DFT results

## Mn-Ni-Zn compound MnNi2Zn [I4/mmm]
HLE17 results
density of electronic states g(E) within roughly 0.2 eV on either side of the Fermi level: 0.331 states/eV per atom
average band velocity magnitude at EF: 6.652 10⁵ m/s
spin polarization around the Fermi energy: -18.70 %
largest atomic spin magnetic moment: 3.934 Bohr magnetons